Mg₃Cu₈Zn (space group No. 8), Pt replacing Cu (site 3 of 4), 1 in every 24 substituted | HSE06 hybrid DFT (remark: doubtful: it includes the strain energy of another functional's geometry) | substitutional energy -1.4 eV
CuSnSb₂ (space group No. 122), (110) facet, 6.5 Å thick | DFT-LDA (remark: doubtful: it includes the strain energy of another functional's geometry) | E_surf 0.7 J/m^2
YSc₃BiTe₃ (space group No. 38) | PET-MAD-S 1.6 (machine-learned potential) | highest Γ-point phonon frequency of the simulation cell 197.8 1/cm | excess enthalpy over a mechanical mixture of Cmmm Sc₄BiTe₃ and Cmmm Y₄BiTe₃ 7.401 meV atom⁻¹
Mg₄LaCu (space group No. 189), neutral Mg vacancy (next to 2 Cu, 2 La and 8 Mg), simulation box of 54 atoms | HSEsol | near-Fermi-level density of states (DOS, window half-width ≈ 0.4 eV) 0.531 states/eV per atom
Ta₅W (space group No. 65), (100) facet, 13.8 Å thick | HISS | workfunction 5.0 eV
Ruddlesden-Popper Ba₂ZrO₄ (space group No. 139) | DD-RSH-CAM | calculated width of the largest electronic gap close to EF 5.949 eV | calculated highest occupied to lowest unoccupied eigenvalue gap 5.949 eV
V₄WIr₅ (space group No. 123) | PET-OMat-S (machine-learned potential) | enthalpy of formation -0.5 eV/atom
SnGeSi (space group No. 74), (010) facet, film thickness: 6.3 Å, termination: H | r2SCAN meta-GGA | ionisation energy 4.2 eV